Simulation summary

| Compound | System | Method | Remark | Lower limit of the common logarithm of the W(110)-to-Si₃N₄ uptake-rate ratio at 150 °C | Lower limit of the common logarithm of the W(110)-to-Si₃N₄ uptake-rate ratio at 250 °C | Lower limit of the common logarithm of the W(110)-to-Si₃N₄ uptake-rate ratio at 350 °C | Upper bound for the uptake rate on W(110) relative to that on Si₃N₄, as log10, at 150 °C | Upper bound for the uptake rate on W(110) relative to that on Si₃N₄, as log10, at 250 °C | Upper bound for the uptake rate on W(110) relative to that on Si₃N₄, as log10, at 350 °C |
|---|---|---|---|---|---|---|---|---|---|
| clean W(110) vs. a-Si₃N₄, σ(NH₂) = 4.3 nm⁻², σ(NH) = 4.3 nm⁻² | initial uptake of Mo(CO)6 after the inhibitor butyltrihydroxysilane (100 Pa; a layer with a one-molecule gap in each cell wherever it stays), precursor partial pressure 10 Pa | transition-state theory on rev-vdW-DF2//r²SCAN+rVV10 (no better than guessing on published processes) | this method missed its lab check on sticking probabilities; first steps on ideal surfaces, not a film's selectivity; one patch of a glass that a learned potential made; the limits are for a further step that takes 1 s or no time; the slab has a lower form; this approach missed its lab check on selectivity; uptake on Si3N4 may be too high; uptake on W(110) is rough | -17.6 | -17.0 | -15.2 | -13.0 | -10.9 | -9.4 |